Calculated properties

[transition-state theory on ωB97M-V//r2SCAN+rVV10] Si(111), with one H on each top Si atom, etch step (*Si)SiCl3 + HF(g) → *SiH + SiCl3F(g) (HF breaking the last Si-Si back bond), 1.15 nm² cell (remark: r2SCAN+rVV10 missed its lab check on barriers): log10 of the rate of crossing the barrier in s⁻¹ (from the gas at 1 Torr, per free site, 25 °C) = -27.5, log10 of the rate of crossing the barrier in s⁻¹ (from the gas at 1 Torr, per free site, 250 °C) = -14.5, log10 of the rate of crossing the barrier in s⁻¹ (from the gas at 1 Torr, per free site, 600 °C) = -7.5, log10 of the rate constant of crossing the barrier in s⁻¹ (from the adsorbed state, 25 °C) = -21.2, log10 of the rate constant of crossing the barrier in s⁻¹ (from the adsorbed state, 250 °C) = -7.2
[transition-state theory on rev-vdW-DF2//r2SCAN+rVV10] fluorinated monoclinic HfO2(-111), with 18.3 F per nm², ligand transfer F* + HI → I* + HF, which hands I to a top Hf atom (originally bonded to 5 F and 3 O), 1.31 nm² cell (remark: r2SCAN+rVV10 missed its lab check on barriers; a lower path may exist; the starting site has a lower form; the surface is metastable, as it has a lower form): log10 of the rate of crossing the barrier in s⁻¹ (from the gas at 1 Torr, per free site, 150 °C) = -8.6, log10 of the rate of crossing the barrier in s⁻¹ (from the gas at 1 Torr, per free site, 250 °C) = -6.5, log10 of the rate of crossing the barrier in s⁻¹ (from the gas at 1 Torr, per free site, 350 °C) = -5.0, log10 of the rate constant of crossing the barrier in s⁻¹ (from the adsorbed state, 150 °C) = -1.5, log10 of the rate constant of crossing the barrier in s⁻¹ (from the adsorbed state, 250 °C) = 1.1, log10 of the rate constant of crossing the barrier in s⁻¹ (from the adsorbed state, 350 °C) = 2.9
[transition-state theory on r2SCAN+rVV10] H-covered Si(001)-2×1, reaction Si3H8(g) + H* → Si2H5* + SiH4(g) (exchange with a surface group; the molecule's Si atom gives one of its own H atoms to the leaving group, and takes the surface's) at a surface Ge atom next to Ge, 2.36 nm² cell (remark: not checked against measurements): log10 of the rate of crossing the barrier in s⁻¹ (from the gas at 1 Torr, per free site, 400 °C) = -9.7, log10 of the rate of crossing the barrier in s⁻¹ (from the gas at 1 Torr, per free site, 600 °C) = -7.2, log10 of the rate of crossing the barrier in s⁻¹ (from the gas at 1 Torr, per free site, 800 °C) = -5.6, log10 of the rate of crossing the barrier in s⁻¹ (from the gas at 1 Torr, per free site, 1000 °C) = -4.5, log10 of the rate constant of crossing the barrier in s⁻¹ (from the adsorbed state, 400 °C) = -0.6, log10 of the rate constant of crossing the barrier in s⁻¹ (from the adsorbed state, 600 °C) = 2.4
[transition-state theory on ωB97M-V//r2SCAN+rVV10 with a CCSD(T) cluster correction] α-cristobalite SiO2(101) with 4.9 ≡Si-OH per nm² (one OH per surface Si bearing it), etch step (*O)3SiH + H2O(g) → (*O)2SiH(OH) + *OH (H2O breaking the Si-O back bond), cell area 1.63 nm² (remark: r2SCAN+rVV10 missed its lab check on barriers): log10 of the rate of crossing the barrier in s⁻¹ (from the gas at 1 Torr, per free site, 25 °C) = -20.9, log10 of the rate of crossing the barrier in s⁻¹ (from the gas at 1 Torr, per free site, 250 °C) = -11.1, log10 of the rate of crossing the barrier in s⁻¹ (from the gas at 1 Torr, per free site, 600 °C) = -5.7, log10 of the rate constant of crossing the barrier in s⁻¹ (from the adsorbed state, 25 °C) = -20.1, log10 of the rate constant of crossing the barrier in s⁻¹ (from the adsorbed state, 250 °C) = -6.3, log10 of the rate constant of crossing the barrier in s⁻¹ (from the adsorbed state, 600 °C) = 1.0
[transition-state theory on HSE06-D3(BJ)//r2SCAN+rVV10 with a CCSD(T) cluster correction] β-Si3N4(0001) with 6.0 × 10^14 cm⁻² NH2 and 6.0 × 10^14 cm⁻² NH, etch step (*N)2(*NH)Si(NH2) + FNO(g) → (*N)2(*NH)SiF + NH2(NO)(g) (FNO replacing NH2), cell area 1.50 nm² (remark: r2SCAN+rVV10 missed its lab check on barriers; a lower path may exist): log10 of the rate of crossing the barrier in s⁻¹ (from the gas at 1 Torr, per free site, 25 °C) = -9.6, log10 of the rate of crossing the barrier in s⁻¹ (from the gas at 1 Torr, per free site, 250 °C) = -5.3, log10 of the rate of crossing the barrier in s⁻¹ (from the gas at 1 Torr, per free site, 600 °C) = -2.9
[transition-state theory on RPBE//r2SCAN+rVV10] otherwise clean GaN(10-10) surface, reaction Al(CH3)3(g) + NH2* → NH(Al(CH3)2)* + CH4(g) (exchange with a surface group; the two bonds swap partners) at a surface Ga atom, next to an H-covered N atom, in-plane cell area 1.32 nm² (remark: not checked against measurements): log10 of the rate of crossing the barrier in s⁻¹ (from the gas at 1 Torr, per free site, 700 °C) = -3.1, log10 of the rate of crossing the barrier in s⁻¹ (from the gas at 1 Torr, per free site, 900 °C) = -2.6, log10 of the rate of crossing the barrier in s⁻¹ (from the gas at 1 Torr, per free site, 1100 °C) = -2.2, log10 of the rate constant of crossing the barrier in s⁻¹ (from the adsorbed state, 700 °C) = 5.8, log10 of the rate constant of crossing the barrier in s⁻¹ (from the adsorbed state, 900 °C) = 7.2, log10 of the rate constant of crossing the barrier in s⁻¹ (from the adsorbed state, 1100 °C) = 8.2
[transition-state theory on ωB97M-V//r2SCAN+rVV10] otherwise H-passivated Si(001)-2×1 surface, reaction Ge2H6(g) → GeH3* + GeH3* (dissociative adsorption; GeH3 goes to the Si atom and GeH3 to the C atom) at the two atoms of one dimer (bare Si and bare C), surface supercell of 2.36 nm² (remark: r2SCAN+rVV10 missed its lab check on barriers): log10 of the rate of crossing the barrier in s⁻¹ (from the gas at 1 Torr, per free site, 400 °C) = 0.1, log10 of the rate of crossing the barrier in s⁻¹ (from the gas at 1 Torr, per free site, 600 °C) = 0.5, log10 of the rate of crossing the barrier in s⁻¹ (from the gas at 1 Torr, per free site, 800 °C) = 0.8, log10 of the rate of crossing the barrier in s⁻¹ (from the gas at 1 Torr, per free site, 1000 °C) = 1.1, log10 of the rate constant of crossing the barrier in s⁻¹ (from the adsorbed state, 400 °C) = 8.0, log10 of the rate constant of crossing the barrier in s⁻¹ (from the adsorbed state, 600 °C) = 8.9
[transition-state theory on rev-vdW-DF2//r2SCAN+rVV10] Cl-terminated Ge(111) (one Cl per surface Ge atom), etch step (*Ge)3GeCl + MeOH(g) → (*Ge)3Ge(OCH3) + HCl(g) (MeOH replacing Cl), in-plane cell area of 1.25 nm² (remark: r2SCAN+rVV10 missed its lab check on barriers): log10 of the rate of crossing the barrier in s⁻¹ (from the gas at 1 Torr, per free site, 25 °C) = -14.4, log10 of the rate of crossing the barrier in s⁻¹ (from the gas at 1 Torr, per free site, 250 °C) = -8.1, log10 of the rate of crossing the barrier in s⁻¹ (from the gas at 1 Torr, per free site, 600 °C) = -4.6, log10 of the rate constant of crossing the barrier in s⁻¹ (from the adsorbed state, 25 °C) = -6.9, log10 of the rate constant of crossing the barrier in s⁻¹ (from the adsorbed state, 250 °C) = 0.2
[transition-state theory on r2SCAN+rVV10] InP(001) 2×2 surface under H coverage, reaction InCH3(g) + H* → InH(CH3)* (insertion in a surface bond) at a surface P atom, 1.39 nm² periodic cell with one H atom on every dimer (remark: not checked against measurements; a lower path may exist): log10 of the rate of crossing the barrier in s⁻¹ (from the gas at 1 Torr, per free site, 400 °C) = 3.7, log10 of the rate of crossing the barrier in s⁻¹ (from the gas at 1 Torr, per free site, 550 °C) = 3.7, log10 of the rate of crossing the barrier in s⁻¹ (from the gas at 1 Torr, per free site, 700 °C) = 3.6, log10 of the rate constant of crossing the barrier in s⁻¹ (from the adsorbed state, 400 °C) = 8.5, log10 of the rate constant of crossing the barrier in s⁻¹ (from the adsorbed state, 550 °C) = 9.5, log10 of the rate constant of crossing the barrier in s⁻¹ (from the adsorbed state, 700 °C) = 10.1
[transition-state theory on rev-vdW-DF2//r2SCAN+rVV10] monolayer MoS2, with one top S in 16 missing, etch step CCl4(g) → CCl3 (near the surface, with no covalent bond to it) + Cl (on 3 Mo) (CCl4 breaking its C-Cl bond), 1.40 nm² cell (remark: not checked against measurements; the path was followed in a higher electronic state): log10 of the rate of crossing the barrier in s⁻¹ (from the gas at 1 Torr, per free site, 25 °C) = 2.0, log10 of the rate of crossing the barrier in s⁻¹ (from the gas at 1 Torr, per free site, 250 °C) = 1.9, log10 of the rate of crossing the barrier in s⁻¹ (from the gas at 1 Torr, per free site, 600 °C) = 2.0, log10 of the rate constant of crossing the barrier in s⁻¹ (from the adsorbed state, 25 °C) = 7.2, log10 of the rate constant of crossing the barrier in s⁻¹ (from the adsorbed state, 250 °C) = 9.3, log10 of the rate constant of crossing the barrier in s⁻¹ (from the adsorbed state, 600 °C) = 10.5